First-principles data

GaNiPtIr (P4/nmm) by hybrid DFT (HSE06) => calculated bandgap energy 0.00 eV
Cr2SrO5 (P21/m), on the lattice of SrV2O5 by TASK => magnetic moment per atom 0.05 Bohr magnetons per atom
AlBa2SbO6 (Fm-3m) by DFT-PBEsol => lowest q = 0 optical phonon frequency ν_opt (minus sign if imaginary) 136.9 cm^-1, relative permittivity εr (electronic contribution, averaged over directions) 4.539, zero-frequency electronic refractive index (directional average) 2.130, birefringence (ne − no) 0.000
ZnPb5S3Te3 (P3m1), on the lattice of Pb5CdS3Te3 by DFT (r2SCAN) => nearest-neighbor distance averaged over all atoms 2.933 angstrom, average distance from the Zn site to its 6 nearest neighbors 2.905 angstrom